Relaxed structures from a DFT study of these cases:
- a Si vacancy with 3 N in place of 3 C beside it near the interface of nitrided SiO2 on the polar faces of 4H-SiC
- a Si vacancy near the interface of nitrided SiO2 on the polar faces of 4H-SiC

They can include metastable forms and reference structures, such as a clean host or a free molecule. Learned potentials proposed many of the starting structures, and made any amorphous part.

A periodic cell (C80H3N16O62Si121, charge -1), relaxed in HSE06:
282
Lattice="11.0972 0 0 -0.4268 11.089 0 -0.4669 -0.38 26.8402" pbc="T T T"
C 7.995 0.704 0.561
C 2.034 2.064 0.737
C 3.289 7.296 0.71
C 0.206 7.948 0.699
C 10.133 2.943 0.824
C 6.338 6.523 0.769
C 1.216 5.062 0.89
N 8.377 8.791 0.916
N 5.407 9.572 0.897
N 10.548 10.974 0.926
N 5.009 1.381 0.952
N 7.098 3.613 0.995
N 4.195 4.287 1.001
N 9.249 5.828 1.032
N 2.452 10.253 0.969
Si 9.735 1.137 1.337
Si 5.027 7.86 1.313
Si 10.05 9.292 1.326
Si 7.106 10.012 1.284
Si 1.581 0.328 1.389
Si 6.686 1.906 1.374
Si 3.763 2.592 1.395
Si 8.048 7.081 1.429
Si 1.992 8.555 1.358
Si 4.141 10.763 1.396
Si 0.768 3.335 1.454
Si 8.777 4.14 1.459
Si 5.844 4.782 1.46
Si 2.947 5.521 1.451
Si -0.16 6.253 1.492
C 9.688 1.138 3.236
C 4.993 7.779 3.219
C 10.13 9.245 3.233
C 7.13 10.035 3.204
C 1.58 0.384 3.273
C 6.714 1.86 3.259
C 3.714 2.594 3.283
C 0.748 3.336 3.316
C 8.833 4.092 3.319
C 5.857 4.834 3.32
C 2.884 5.571 3.312
C -0.119 6.293 3.337
C 7.979 7.062 3.297
C 1.991 8.504 3.251
C 4.141 10.739 3.276
Si 6.277 0.145 3.901
Si 3.284 0.873 3.924
Si 0.305 1.606 3.916
Si 8.409 2.357 3.91
Si 5.43 3.094 3.916
Si 2.456 3.836 3.933
Si 10.549 4.566 3.941
Si 7.558 5.334 3.941
Si 4.584 6.069 3.925
Si 1.592 6.793 3.93
Si 9.69 7.544 3.925
Si 6.699 8.304 3.881
Si 3.71 9.011 3.887
Si 0.724 9.748 3.905
Si 8.839 10.492 3.867
C 6.274 0.142 5.794
C 3.284 0.876 5.815
C 0.305 1.608 5.806
C 8.412 2.355 5.795
C 5.434 3.098 5.795
C 2.449 3.841 5.806
C 10.549 4.576 5.811
C 7.558 5.33 5.813
C 4.581 6.069 5.804
C 1.589 6.799 5.811
C 9.688 7.545 5.803
C 6.694 8.288 5.78
C 3.711 9.008 5.786
C 0.729 9.749 5.802
C 8.835 10.485 5.764
Si 9.689 1.113 6.41
Si 6.705 1.864 6.429
Si 3.73 2.607 6.421
Si 0.737 3.344 6.419
Si 8.833 4.089 6.417
Si 5.852 4.829 6.433
Si 2.878 5.569 6.43
Si -0.128 6.312 6.422
Si 7.979 7.056 6.43
Si 4.995 7.789 6.433
Si 2.01 8.521 6.442
Si 10.116 9.266 6.428
Si 7.128 10.003 6.421
Si 4.139 10.731 6.433
Si 1.582 0.376 6.465
C 9.685 1.108 8.277
C 6.699 1.866 8.309
C 3.737 2.61 8.283
C 0.734 3.35 8.285
C 8.827 4.094 8.281
C 5.847 4.827 8.312
C 2.88 5.567 8.299
C -0.134 6.322 8.289
C 7.98 7.051 8.312
C 4.993 7.783 8.316
C 2.009 8.521 8.328
C 10.118 9.271 8.308
C 7.126 9.998 8.305
C 4.136 10.728 8.319
C 1.585 0.376 8.386
Si 7.978 0.634 8.943
Si 4.984 1.368 8.939
Si 2.043 2.128 8.913
Si 10.097 2.841 8.858
Si 7.129 3.596 8.938
Si 1.163 5.111 8.898
Si 9.269 5.813 8.934
Si 0.294 8.04 8.949
Si -0.149 -0.105 8.984
Si 4.145 4.33 8.962
Si 6.273 6.551 8.951
Si 3.289 7.283 8.972
Si 8.412 8.777 8.952
Si 5.421 9.499 8.963
Si 2.45 10.221 9.014
N 2.106 2.359 10.614
C 10.122 2.809 10.695
C 1.156 5.146 10.749
N 10.302 10.93 10.723
C 7.958 0.646 10.826
C 4.921 1.354 10.824
C 7.139 3.592 10.822
C 9.28 5.805 10.825
C 6.278 6.546 10.836
C 0.294 8.09 10.841
C 8.414 8.769 10.836
N 2.603 10.058 10.761
C 4.159 4.33 10.862
C 3.281 7.265 10.867
C 5.423 9.49 10.854
Si 0.767 3.35 11.127
Si 9.716 1.114 11.404
Si 6.66 1.868 11.432
Si 8.885 4.051 11.424
Si 7.99 7.046 11.434
Si 3.644 2.606 11.451
Si 5.868 4.825 11.476
Si 2.849 5.545 11.491
Si -0.114 6.321 11.479
Si 4.988 7.754 11.495
Si 2.012 8.538 11.47
Si 10.114 9.336 11.455
Si 7.121 10.001 11.454
Si 4.097 10.702 11.454
C 0.76 3.3 12.84
C 9.742 1.16 13.282
C 6.672 1.885 13.294
C 8.911 4.046 13.327
C 8.002 7.057 13.294
C 7.111 10.014 13.335
C 4.103 10.713 13.344
C 3.66 2.604 13.361
C 5.906 4.831 13.38
C 2.826 5.509 13.416
C -0.127 6.264 13.411
C 4.97 7.725 13.41
C 1.965 8.516 13.354
C 10.122 9.332 13.36
Si 6.241 0.16 13.926
C 1.561 0.435 13.854
Si 0.402 1.804 13.893
Si 8.421 2.345 13.877
Si 2.202 3.741 13.881
Si -0.356 4.376 13.852
Si 7.669 5.323 13.903
Si 9.687 7.597 13.932
Si 3.673 8.986 13.926
Si 8.82 10.56 13.92
Si 5.405 3.124 13.965
Si 4.552 5.965 14.04
Si 6.702 8.267 13.958
Si 3.268 0.879 14.06
Si 1.564 6.741 14.057
Si 0.726 9.81 14.1
C 0.709 3.362 15.152
H 6.72 8.259 15.439
O 8.424 2.183 15.519
O 7.954 5.435 15.519
O 3.484 8.901 15.55
O 8.591 10.734 15.561
N 6.345 0.413 15.672
O 3.731 0.992 15.66
N 5.415 3.122 15.732
O 4.559 5.679 15.684
N 9.51 7.756 15.654
N 1.63 6.75 15.848
N 0.735 9.343 15.84
Si 7.965 0.752 16.153
H 0.681 3.369 16.239
Si 5.13 1.486 16.287
Si 2.128 8.39 16.278
Si 8.992 6.301 16.404
Si 5.026 4.497 16.71
O 10.346 5.414 16.7
Si -0.609 8.727 16.703
Si 0.607 6.215 17.159
O 7.958 0.876 17.739
O 6.123 5.175 17.71
O 8.23 6.755 17.73
O 0.014 7.624 17.738
O 3.938 3.925 17.819
O 2.601 8.352 17.809
O 9.782 9.648 17.841
O 5.003 1.552 17.914
Si 6.888 6.346 18.505
O 1.155 5.619 18.601
Si 4.028 2.579 18.726
O 5.979 7.675 18.683
O 0.29 0.639 18.811
O 2.558 1.939 18.906
Si 7.64 0.383 19.229
Si 10.021 10.46 19.205
Si 2.478 8.82 19.325
O 6.046 10.339 19.281
O 2.065 10.38 19.334
Si 1.744 0.713 19.521
Si 5.547 8.845 19.712
O 9.011 -0.246 19.766
O 7.446 5.817 19.923
Si 0.686 6.359 20.003
O 3.958 8.778 19.965
O 7.413 1.716 20.114
O 10.146 6.199 20.124
O 1.445 7.813 20.082
O 4.593 2.793 20.223
O -0.375 9.824 20.567
Si 8.807 5.503 20.735
O 8.921 3.874 20.832
O 1.459 0.862 21.127
O 6.226 8.48 21.125
Si 7.91 2.696 21.309
O 1.185 5.659 21.391
Si 5.121 2.611 21.73
Si 0.226 10.705 21.809
O 6.542 3.379 21.867
O 5.441 1.078 22.167
O 8.569 6.084 22.218
O 7.652 10.404 22.163
O 8.626 1.837 22.486
Si 6.633 9.207 22.487
O 10.552 0.111 22.753
O 4.002 3.12 22.764
O 1.264 9.945 22.799
Si 8.99 0.343 22.994
Si 1.292 5.777 22.991
O 5.357 9.823 23.256
O 7.347 8.136 23.416
Si 5.304 0.24 23.542
O 1.844 4.368 23.527
Si 7.737 6.587 23.483
O 2.336 6.915 23.459
O 6.401 5.696 23.691
O -0.088 6.109 23.756
O 3.747 0.21 23.89
Si 3.192 3.666 24.036
Si 2.041 10.37 24.16
O 8.643 0.03 24.563
O 4.58 7.321 24.678
O 6.162 0.868 24.786
O 4.195 4.69 24.783
Si 5.291 5.872 24.839
O 8.646 6.535 24.799
Si 2.985 7.526 24.796
O 2.551 9.056 24.923
O 1.525 0.15 25.134
O 2.651 2.549 25.075
Si 10.13 6.052 25.111
O -0.04 2.176 25.238
O 8.287 2.368 25.369
Si 7.621 0.866 25.521
O 9.981 4.476 25.493
Si 1.437 1.665 25.7
Si 9.744 2.917 25.851
O 2.546 6.726 26.144
O -0.3 7.145 26.144
O 6.101 5.889 26.227
H 0.788 4.685 26.642

A periodic cell (C80H3N16O62Si121, charge +2, net moment 1 μB), relaxed in HSE06:
282
Lattice="11.0972 0 0 -0.4268 11.089 0 -0.4669 -0.38 26.8402" pbc="T T T"
C 7.988 0.712 0.568
C 2.023 2.068 0.748
C 3.262 7.252 0.667
C 0.221 7.923 0.679
C 10.121 2.948 0.833
C 6.303 6.521 0.766
C 1.2 5.05 0.9
N 8.38 8.796 0.93
N 5.398 9.587 0.911
N 10.543 10.98 0.94
N 5.002 1.388 0.967
N 7.085 3.62 1.008
N 4.181 4.28 1.015
N 9.231 5.835 1.045
N 2.449 10.27 0.982
Si 9.721 1.148 1.343
Si 5.033 7.903 1.341
Si 10.047 9.312 1.337
Si 7.109 10.032 1.286
Si 1.568 0.348 1.399
Si 6.68 1.912 1.381
Si 3.748 2.587 1.406
Si 8.044 7.094 1.443
Si 1.986 8.61 1.382
Si 4.138 10.787 1.41
Si 0.753 3.326 1.466
Si 8.765 4.141 1.468
Si 5.826 4.774 1.475
Si 2.928 5.484 1.467
Si -0.171 6.236 1.502
C 9.681 1.143 3.248
C 4.975 7.783 3.225
C 10.127 9.244 3.243
C 7.123 10.041 3.211
C 1.572 0.391 3.287
C 6.704 1.867 3.272
C 3.702 2.597 3.298
C 0.737 3.338 3.333
C 8.824 4.096 3.332
C 5.845 4.838 3.334
C 2.871 5.57 3.324
C -0.128 6.294 3.346
C 7.965 7.065 3.308
C 1.992 8.504 3.253
C 4.133 10.749 3.29
Si 6.27 0.155 3.908
Si 3.274 0.882 3.939
Si 0.294 1.612 3.931
Si 8.4 2.362 3.92
Si 5.415 3.096 3.929
Si 2.443 3.833 3.95
Si 4.571 6.067 3.935
Si 1.582 6.791 3.937
Si 9.684 7.544 3.934
Si 6.695 8.313 3.886
Si 3.706 9.028 3.902
Si 0.716 9.763 3.915
Si 8.83 10.502 3.874
Si 10.539 4.565 3.956
Si 7.548 5.332 3.952
C 6.264 0.147 5.803
C 3.272 0.883 5.835
C 0.296 1.614 5.828
C 8.402 2.36 5.81
C 5.414 3.102 5.815
C 2.436 3.846 5.829
C 10.542 4.578 5.833
C 7.55 5.33 5.828
C 4.567 6.073 5.817
C 1.58 6.805 5.822
C 9.681 7.545 5.815
C 6.684 8.29 5.783
C 3.703 9.016 5.795
C 0.722 9.758 5.814
C 8.827 10.492 5.775
Si 9.679 1.123 6.423
Si 6.691 1.871 6.429
Si 3.709 2.61 6.446
Si 0.729 3.347 6.442
Si 8.827 4.089 6.432
Si 5.841 4.832 6.436
Si 2.862 5.573 6.443
Si -0.132 6.312 6.434
Si 7.969 7.057 6.43
Si 4.986 7.793 6.432
Si 2.003 8.528 6.444
Si 10.106 9.27 6.426
Si 7.117 10.006 6.416
Si 4.13 10.739 6.439
Si 1.574 0.388 6.482
C 9.675 1.124 8.307
C 6.681 1.875 8.311
C 3.706 2.614 8.328
C 0.728 3.354 8.324
C 8.826 4.093 8.31
C 5.84 4.831 8.319
C 2.862 5.572 8.326
C -0.134 6.321 8.315
C 7.971 7.055 8.316
C 4.986 7.788 8.315
C 2.002 8.533 8.331
C 10.108 9.275 8.309
C 7.115 9.998 8.301
C 4.125 10.735 8.33
C 1.574 0.391 8.421
Si 7.951 0.635 8.919
Si 4.972 1.373 8.941
Si 10.108 2.854 8.899
Si 7.119 3.6 8.936
Si 1.15 5.098 8.934
Si 9.258 5.82 8.934
Si 6.263 6.557 8.945
Si 0.289 8.051 8.938
Si 8.401 8.78 8.943
Si 10.938 -0.105 8.977
Si 2.012 2.14 8.984
Si 4.141 4.338 8.961
Si 3.283 7.297 8.958
Si 5.41 9.503 8.955
Si 2.44 10.232 9.02
N 2.063 2.378 10.733
N 10.287 10.934 10.725
C 7.911 0.64 10.799
C 4.912 1.359 10.832
C 10.147 2.82 10.777
C 7.134 3.594 10.827
C 1.144 5.133 10.83
C 9.272 5.815 10.83
C 6.27 6.552 10.836
C 3.279 7.287 10.85
C 0.292 8.108 10.83
C 8.404 8.773 10.834
N 2.588 10.076 10.778
C 4.161 4.34 10.864
C 5.41 9.492 10.85
Si 9.637 1.087 11.325
Si 0.761 3.383 11.312
Si 6.648 1.873 11.427
Si 3.666 2.621 11.442
Si 8.865 4.067 11.415
Si 7.976 7.054 11.43
Si 10.099 9.332 11.442
Si 7.101 9.993 11.444
Si 5.87 4.835 11.471
Si 2.872 5.581 11.456
Si -0.13 6.365 11.451
Si 4.984 7.762 11.487
Si 2.01 8.547 11.459
Si 4.094 10.703 11.451
C 9.675 1.078 13.2
C 0.731 3.195 13.167
C 6.694 1.881 13.291
C 8.889 4.053 13.335
C 7.989 7.06 13.292
C 1.972 8.495 13.345
C 7.09 9.996 13.327
C 4.111 10.716 13.344
C 3.705 2.597 13.363
C 5.907 4.834 13.379
C 2.86 5.561 13.355
C -0.13 6.327 13.367
C 4.967 7.731 13.408
C 10.119 9.326 13.354
Si 0.35 1.415 13.451
Si 2.429 3.844 13.824
Si 10.602 4.577 13.819
Si 6.25 0.157 13.936
C 1.609 0.349 13.856
Si 8.43 2.332 13.877
Si 7.641 5.343 13.916
Si 9.655 7.615 13.938
Si 3.676 8.985 13.932
Si 8.779 10.5 13.917
Si 5.459 3.128 13.99
Si 4.579 5.985 14.042
Si 6.687 8.264 13.966
Si 3.32 0.876 14.072
Si 1.575 6.747 14.059
Si 0.723 9.709 14.124
C 0.84 3.716 14.75
H 6.708 8.259 15.445
O 8.484 2.155 15.503
H 0.623 2.932 15.476
O 7.956 5.433 15.518
O 3.477 8.912 15.549
O 8.589 10.72 15.543
N 9.499 7.755 15.65
N 6.353 0.423 15.671
O 3.728 1.003 15.662
N 5.433 3.122 15.74
O 4.537 5.657 15.668
N 1.642 6.737 15.831
N 0.736 9.322 15.842
Si 7.977 0.741 16.169
Si 5.139 1.488 16.309
Si 2.14 8.372 16.297
Si 9 6.291 16.413
O 10.372 5.391 16.617
Si 5.03 4.502 16.731
Si -0.619 8.718 16.718
Si 0.616 6.193 17.155
O 7.967 0.876 17.743
O 6.128 5.198 17.699
O 8.261 6.722 17.748
O 0.003 7.593 17.716
O 3.938 3.915 17.814
O 2.601 8.316 17.815
O 9.787 9.644 17.841
O 5.006 1.553 17.922
Si 6.9 6.351 18.525
O 1.146 5.596 18.589
Si 4.025 2.576 18.746
O 6.007 7.69 18.672
O 0.296 0.626 18.807
O 2.56 1.922 18.893
Si 7.642 0.382 19.244
Si 10.026 10.453 19.218
Si 2.484 8.803 19.337
O 6.043 10.345 19.272
O 2.066 10.361 19.312
Si 1.75 0.696 19.522
Si 5.557 8.849 19.713
O 9.011 -0.259 19.765
O 7.446 5.818 19.94
Si 0.686 6.337 20.008
O 3.967 8.761 19.957
O 7.418 1.717 20.119
O 10.15 6.187 20.124
O 1.444 7.791 20.072
O 4.589 2.797 20.233
O -0.368 9.813 20.57
O 8.923 3.872 20.837
Si 8.811 5.497 20.751
O 1.475 0.841 21.126
O 6.237 8.485 21.123
Si 7.914 2.695 21.32
O 1.196 5.635 21.389
Si 5.122 2.61 21.742
Si 0.229 10.696 21.816
O 6.543 3.375 21.875
O 5.426 1.072 22.172
O 8.583 6.08 22.236
O 7.646 10.415 22.171
O 8.632 1.841 22.497
Si 6.633 9.213 22.488
O 10.555 0.109 22.753
O 4.009 3.125 22.781
O 1.263 9.936 22.812
Si 8.995 0.347 22.998
Si 1.301 5.758 22.985
O 5.349 9.813 23.258
O 7.346 8.143 23.421
Si 5.298 0.232 23.546
O 1.846 4.361 23.548
Si 7.749 6.601 23.492
O 2.349 6.901 23.456
O 6.418 5.702 23.717
O -0.069 6.115 23.761
O 3.746 0.193 23.92
Si 3.197 3.659 24.051
Si 2.028 10.371 24.172
O 8.653 0.04 24.574
O 4.573 7.319 24.725
O 6.158 0.863 24.79
O 4.191 4.696 24.807
Si 5.295 5.865 24.844
O 8.664 6.565 24.814
Si 2.985 7.541 24.771
O 2.514 9.045 24.953
O 2.656 2.548 25.098
Si 10.137 6.048 25.098
O 1.515 0.149 25.153
O -0.044 2.187 25.25
O 8.275 2.381 25.382
Si 7.618 0.874 25.512
O 9.981 4.488 25.515
Si 1.431 1.668 25.703
Si 9.736 2.922 25.852
O -0.267 7.161 26.149
O 2.552 6.713 26.163
O 6.094 5.903 26.25
H 0.773 4.661 26.652
